formula  symmetry  case  method  remark  result
Ag2BiSb  P-6m2  -  SevenNet-0 (machine-learned potential)  -  E_f 0.11 eV/atom
SnK₄Te₄  #215  -  GGA-PBEsol  doubtful  static dielectric constant 9.3
WSSe  P-6m2  -  vdW-DF-cx  -  directional harmonic mean hole mass ⟨1/mh*⟩⁻¹ 0.727 m_e
Pt₃Rh₆TaTi₂  #25  using the Ti₂TaCo₆Pt₃ cell parameters  r²SCAN  -  computed Eg 0.00 eV
Bi₄SnTe₇  #164  +1.5% (0001) biaxial strain, out-of-plane dimension fixed  DFT-LDA  -  E_strained − E_unstrained 4.638 meV atom⁻¹; mean in-plane stress (negative in compression) 1.463 GPa
TiSi  #65  Cmmm starting structure  GGA-PBE  doubtful: it includes the strain energy of another functional's geometry  relative energy vs. the Pnma polymorph 245.0 meV atom⁻¹
Al₁₈Ni₃Co₄V  #8  -  GGA-PBE  -  V/N 14.3 Å^3/atom
SnGe3SSe3  Pm  at 1 GPa  DFT-LDA  -  computed Eg 0.49 eV